DFT results

Compound; Symmetry; Method; Remark; Result
C15H10N2OS; P-1; r2SCAN+rVV10 shifted to the HSE06 gap; -; "onset of direct absorption at 1 per μm 3.08 eV; calculated onset above band gap 0.01 eV; onset of direct absorption at 10 per μm 3.17 eV; direct absorption at 589 nm 0.00 per μm; efficiency of an ideal solar cell 0.5 μm thick by direct absorption 3.6 %"
Rb2ZrW3O12; R-3m; DFT-r2SCAN; -; mean electron effective mass 1.50 electron masses
CuMgScSe3; P21/m; DFT-r2SCAN; -; bulk modulus 62 GPa
Na3Bi2VSe6; C2/m; r2SCAN+rVV10; -; "energy above hull 26 meV/atom; cohesive energy 3.40 eV/atom; density 5.70 g/cm³; formation energy with spin-orbit coupling -0.879 eV/atom"
SrAlPuO6; P-31c; DFT-r2SCAN; -; mean electron effective mass 15.00 electron masses
CeIrSi; P213; DFT-r2SCAN; -; "field gradient Vzz (Si) 4.42 ×10²¹ V/m²; field gradient's asymmetry (Si) 0.00"
K3CuH4; Pmmn; DFT-r2SCAN; elastically unstable; "elastic constant (C44) 13.1 GPa; elastic constant (C55) -16.6 GPa; elastic constant (C66) 18.1 GPa"
AsS2; P-1; GW (G0W0 from r2SCAN); -; calculated band gap 2.42 eV